First-principles data

Compound & Space group & Method & Result \\
\hline
MgSb2Se2S2 & P63mc & r2SCAN+rVV10 & lowest optical phonon frequency ω$_{opt}$(Γ) 16 cm-1; maximum phonon frequency ω$_{max}$ at Γ (with NAC) 324 cm-1; average polar-mode frequency ⟨ω⟩ 82 cm-1 \\
tetragonal magnesium silver antimonide Mg$_{5}$Ag$_{2}$Sb$_{4}$ & I$\bar{4}$, #82 & r²SCAN & computed energy band gap 0.9 eV \\